MoN₅W₄ (P-6m2, no. 187) (+0.8% biaxial strain in the (0001) plane) was studied in PBEsol, where its average in-plane stress (tensile positive) equals 4.729 GPa. HfO₆Sr₂Ti (P4/mmm, no. 123) (+2% biaxial strain in the (001) plane) was studied in PBEsol, where its average in-plane stress (tensile positive) equals 7.311 GPa. Within WC, B₂Ir₂Zn (I4/mmm, no. 139) (-1.2% biaxial strain in the (001) plane) (remark: doubtful) is found to have an average in-plane stress (tensile positive) of -4.295 GPa. GeN₈Si₅ (Pm, no. 6) (+2.4% biaxial strain in the (010) plane) was studied in LDA, where its average in-plane stress (tensile positive) equals 12.37 GPa. t-Bi₂Pt (-4.5% biaxial strain in the (0001) plane) was studied in LDA, where its average in-plane stress (tensile positive) equals -5.638 GPa. Within PBEsol, GaIn₂O₆Sc (R3, no. 146) (-3% biaxial strain in the (10-10) plane) is found to have an average in-plane stress (tensile positive) of -8.011 GPa. Within PBE, Hf₃S₄Si₄Zr (I4mm, no. 107) (-1.6% biaxial strain in the (100) plane) is found to have an average in-plane stress (tensile positive) of -4.961 GPa. smithsonite (CO₃Zn) (R-3c, no. 167) (-1% biaxial strain in the (10-10) plane) was studied in PBE (remark: doubtful), where its average in-plane stress (tensile positive) equals -1.776 GPa. ScSi₂Yb (Amm2, no. 38) (-0.75% biaxial strain in the (100) plane) was studied in PBE, where its average in-plane stress (tensile positive) equals -1.241 GPa. Mo₂SeTe₇W₂ (P3m1, no. 156) (-3% biaxial strain in the (0001) plane, other dimensions held) was studied in rev-vdW-DF2, where its average in-plane stress (tensile positive) equals -5.688 GPa. LaYPt4Ga4 (P4mm) (+2% biaxial strain in the (001) plane) was studied in PBEsol, where its average in-plane stress (tensile positive) equals 0.992 GPa. MoO₉Re₂ (P4/mmm, no. 123) (-2% biaxial strain in the (100) plane) was studied in PBEsol, where its average in-plane stress (tensile positive) equals -15.14 GPa.